First-principles data

Q: What does r2SCAN+rVV10 give for a Cl atom (in Cl3Si; bonded to Si, and to Mo of the surface) of the adsorbed product of the step SiCl4 → SiCl3* + Cl* on bare Mo(110) (coverage 0.89 per nm²) (remark: the product may have lower forms)?
A: The d(Cl–Si) is 2.18 Å, the adsorbate–surface Cl–Mo bond length is 2.63 Å and the vertical position with respect to the top non-H surface atom prior to adsorption is 2.7 Å.

Task: estimate the r2SCAN result for the Cl_i-As_Si associate in Si (charge state 0, Cs symmetry).
Answer: Cl–Si bond length at the defect (64-site supercell, single k-point) 2.061 Å and total magnetic moment (spin contribution) 0 Bohr magnetons